PBEsol predicts that iridium grain-boundary diffusion along the CSL Σ5 (210)[001] symmetric tilt boundary in face-centred cubic rhodium (remark: the same calculation in r2SCAN missed its lab check; may depend on the cell's width) has a migration barrier of the pair of substitutional Ir and a vacancy on Rh sites (along [001]) of 1.37 eV.
LC-ωPBE-D3(BJ)/SMD//B3LYP-D4 gives the GeH2(SiH3)-SiH3 + H2O2 reaction in water (Ge–Si bond oxidation, cluster model of SiGe) (1 further explicit water, etchant at 1 mol/L, an alternative to the lowest path found, one-step oxidation) (remark: this method missed its lab check; ωB97M-V's barriers for Ge and SiGe are far above those from measured etch rates) a Gibbs energy barrier at 25 °C (largest rise from the reactants or any minimum reached first) of 151.3 kJ/mol.
r²SCAN with half a core hole gives an O atom (neighbours Ga at 1.82 Å (which has 4 O), Zn at 1.87 Å (4 O), Zn at 1.93 Å (4 O)) in amorphous GaZnO_x (Ga/Zn = 2/1) (quenched sample no. 7, free of defects, convolved with a 1 eV broadening function, energies calibrated on the observed peak of ZnO) (remark: such values missed their lab check; a learned potential made the glass) an onset of the O K-edge absorption (where the cross-section reaches 0.25 Mb) of 532.32 eV, a centroid of the O K-edge absorption (over 528 to 548 eV) of 539.21 eV, a peak energy of the O K-edge absorption (1st of 3 peaks) of 535.1 eV, a peak energy of the O K-edge absorption (2nd of 3 peaks) of 538.6 eV and a peak energy of the O K-edge absorption (3rd of 3 peaks) of 547.4 eV.
r²SCAN+rVV10 predicts that the reaction Si-N + CH3OH → Si-OCH3 + H-N of one molecule with one Si-N bond in a-SiBCN (8 at.% H, Si28B24N54C8H10 supercell) (lowest value found among bonds of this type) (remark: this method missed its lab check on reaction energies; the glass is a bond-switching model; this glass's gap and easiest reactions may be those of defects) has a reaction energy (from the free gas and the empty glass, negative if favourable) of -2.26 eV.
rev-vdW-DF2 gives the reaction C2H2* → 2 CH* on Al-terminated θ-CuAl2(001) precovered with 5.5 N per nm² (surface cell area 1.46 nm²) (remark: the barrier may be too high, as the path starts above the reactants' lowest state; the surface itself rearranges; the layer rearranges into a higher form than its reference, and a lower one may exist) a C-C distance in the transition state (breaking bond) of 2.19 Å, a magnitude of the transition state's imaginary frequency (rigid slab) of 342 cm-1, a net Bader charge on the adsorbate in the transition state of -2.98 e and a zero-point correction to the forward barrier of -0.08 eV.
ωB97M-V/SMD//B3LYP-D4 gives Si-H bond cleavage in Si(SiH3)3-H (Si cluster model) by aqueous F⁻ (plus 6 explicit H2O, etchant conc. 1 M, proceeding directly with no adduct on a path other than the lowest found) (remark: this method missed its lab check) a Gibbs energy barrier at 25 °C (largest rise from the reactants or any minimum reached first) of 120.9 kJ/mol.
r²SCAN+rVV10//rev-vdW-DF2 predicts that Al(CH3) adsorbed on Al-terminated γ-TiAl(110) precovered with 15.3 Al per nm² (surface cell area 1.37 nm²) (remark: the same calculation in rev-vdW-DF2 missed its lab check on clean surfaces; the slab's lower magnetic state isn't used) has a formation energy (against Al(s), CH4(g) and H2(g)) of -0.28 eV and a change in adsorption energy from the clean surface (positive if weaker) of 0.05 eV.
PBEsol on r²SCAN geometries gives an Ir atom inserted into amorphous SiOCN containing 11% H (0 charge state, average over supercells) (remark: not checked against measurements; the glass is a bond-switching model; a lower path may be missing) a barrier to migrate 10 Å from its lowest site of 3.18 eV.
DD-r²SCAN gives P_Si–O_i in beta-Si3N4 (space group P6_3/m) (overall spin moment 1 μB when the defect charge is -2, 0 μB when it is -3, metastable arrangement when it is -3) (remark: one charge is never the lowest (negative U); one vibration describes it poorly; such values missed their lab check) a Huang Rhys factor (charge -2, from the geometry of charge -3) of 59, an effective phonon energy (charge -2, along the -2/-3 configuration coordinate) of 31 meV, a Huang Rhys factor (charge -3, from the geometry of charge -2) of 38, an effective phonon energy (charge -3, along the -2/-3 configuration coordinate) of 56 meV and an emission width at 0 K (hole capture at charge -3) of 0.56 eV.
HSE06 on r²SCAN+rVV10 geometries gives (Zn, Mo)-codoped GaN in the rocksalt structure (25% and 8.33% of cation sites, respectively) (cell and ions relaxed to zero stress, single Ga32Zn12Mo4N48 SQS cell) (remark: the same calculation in r2SCAN+rVV10 missed its lab check; an electronic state is unsure; a structure has almost no gap, so the k-mesh may be too coarse) an energy relative to the wurtzite phase of 677.0 meV per formula unit.
rev-vdW-DF2 predicts that CH3OH(ads) → CH3(ads) + OH(ads) on Ir(111) at an acac precoverage of 3.1 nm⁻² (1.61 nm² cell, acac: acetylacetonate) (remark: this method missed its lab check on clean surfaces' barriers; the layer has a lower arrangement that the search missed; the search may have missed a lower arrangement of the layer; only an estimate, as no saddle converged; it binds differently on the clean surface; the clean surface's cell may differ in width) has an energy of the transition state less that on the clean surface, both relative to the gas of -0.38 eV.
PBEsol gives adsorbed atomic C on the (111) surface of cubic Co (space group Fm-3m) (ideal (332) stepped surface with 11.3 Å wide terraces and close-packed B steps bearing a triangular microfacet, C at the step every 7.3 Å, bound to 1 terrace Co, 1 Co of the step edge and 2 Co at the bottom of the step) a magnetic moment of C of 0.1 μB.
r²SCAN+rVV10 predicts that the band of the C-C stretch of CH bonded to two C and Hf (one mode per cell) at the reacting site before the step O-H* + (O)2Hf(C5H5)(NMe2)* → (O)3Hf(C5H5)* + HNMe2 (earlier: HfCp(NMe2)3 binds at O-H and loses NMe2 as HNMe2, then the grafted group loses NMe2 as HNMe2 to another O-H) on amorphous SiO2 with 4.1 OH per nm² (1.5 nm² cell) (remark: one small patch, and a learned potential made the glass) has a mean length of the stretching bonds of 1.416 Å, a Cartesian force constant between the bond's two atoms (along the bond) of 29.0 eV/Å² and a share of the named motion in the band of 67 %.
PBEsol with a finer k-mesh on r²SCAN+rVV10 geometries gives a ferroelectric Pca2_1 HfO2(001) film sandwiched between Mo(110) electrodes under short-circuit conditions (8 cation planes thick, bcc Mo strained to fit the film, abrupt single-domain model, polarization counted from cubic fluorite, with 1 O removed for each outermost cation at its top interface, polarized toward the top interface) (remark: not checked against measurements; an energy is sensitive to the k-mesh; includes any change in the interface's reconstruction) an energy change from the stoichiometric interface (relative to O2 at 0 K, uncorrected) of 4.60 eV per O removed.
HISS predicts that interstitial H near the a-La2O3/a-SiO2 interface (1.8 Å inside a-La2O3 from interface 2, coordinated by 1 O (q = +1) or 3 La (q = -1)) (remark: one site in one model; a metastable level in HSE06; the H stays a proton, with its electrons on the stack's own atoms; not converged with the cell's size; the same calculation in HSE06 missed its lab check) has a transition level above valence band of amorphous La2O3 (0/-1) of 2.33 eV.
HSE06 gives Ag on Al's site in ScAl7N8 (space group Cm) (an ordered alloy, on the 2a site with 4 N neighbours at a mean 1.91 Å) a zero phonon line (electron capture at charge -1) of 3.10 eV, a relaxation energy (electron capture at charge -1) of 0.56 eV, a mean phonon energy (electron capture at charge -1) of 79 meV, a lower bound on the Huang Rhys factor (electron capture at charge -1) of 7.1, a classical barrier to nonradiative capture (electron capture at charge -1) of 2.91 eV and an emission peak if radiative (electron capture at charge -1) of 2.54 eV.